| compound | symmetry | system | method | computed band gap [eV] |
|---|---|---|---|---|
| ZnMoN$_2$ | P6$_3$/mmc | (0001) biaxial strain, ε$_∥$ = +1%, ε$_⊥$ = 0 | TASK | 0.61 |
| Ga$_3$Al$_3$As$_4$Sb$_2$ | Cm | - | PBEsol | 0.00 |